{"formula": "FePtNi6", "sg": "Cmcm", "case": "+1.5% biaxial strain in the (010) plane, other dimensions held", "xc": "DFT (PBEsol)", "density of states N(E) averaged over approximately E_F ± 0.4 eV [states/eV per atom]": 1.191, "spin polarisation near the Fermi level [%]": -54.49, "max. atomic spin moment m_s [μ_B]": 2.894, "ΔE vs. the undeformed cell [meV/atom]": 8.229, "average in-plane stress (tensile positive) [GPa]": 7.471}
{"formula": "ZrAl3-type MnPd3", "case": "without spin polarization", "xc": "DFT (r2SCAN)", "density of states N(E) averaged over approximately E_F ± 0.4 eV [states/eV per atom]": 1.948}